{"formula": "tetragonal VMnAs", "sg": "#129", "case": "(001) face, Mn-terminated, with As beneath", "xc": "r2SCAN", "workfunction [eV]": 3.35}
{"formula": "Cu2O", "sg": "Pn-3m", "case": "Cd on Cu's site, in the growth that favours it most", "xc": "r2SCAN with HSE06 band edges", "charge-state +1 formation energy (E_F at the VB maximum) [eV]": 0.41, "charge-state 0 formation energy (E_F at the VB maximum) [eV]": 1.69, "charge-state -1 formation energy (E_F at the VB maximum) [eV]": 3.46}
{"formula": "Na3Ca3AlP4", "sg": "P63mc", "case": "(21-30) surface, ending in Na (out of NaCa) over Ca, Na (out of NaAlP), P, P, Ca, Na, P, AlP (out of NaAlP), Ca (out of NaCa) and NaCa, from the bulk band edges", "xc": "r2SCAN", "ionization potential (IP) [eV]": 2.62}
{"formula": "pyrochlore La2Hf2O7", "case": "Cl incorporated on the O sublattice (Cl_O), Wyckoff site 48f, x = 0.42, y = 0.12, z = 0.12", "xc": "r2SCAN with HSE06 band edges", "N_unpaired (q = +1)": 0.00, "N_unpaired (q = 0)": 1}
{"formula": "Cd4BeSe5", "sg": "I-4", "case": "Br on Se's site, site 2c at 0 0.5 0.25, in the growth that favours it most", "xc": "r2SCAN+rVV10 with HSE06 band edges", "defect formation energy at mid-gap [eV]": -0.08}
{"formula": "Sr4(CN2)N2", "sg": "Pnma", "case": "(101) surface, ending in Sr over N, N (out of CN), Sr, C (out of CN) and 2 N", "xc": "r2SCAN", "surface energy σ [J/m^2]": 0.64}
{"formula": "orthorhombic MgZn2S3", "sg": "#44", "case": "(132) face, MgZn2S3-terminated, with MgZn2S3 beneath, from the bulk band edges", "xc": "r2SCAN", "ionization potential (IP) [eV]": 6.47}
{"formula": "Cu2Hg0.5Mn0.5SiSe4", "sg": "Pmn21", "case": "random alloy", "xc": "r2SCAN", "volume [Å³ per atom]": 22.1}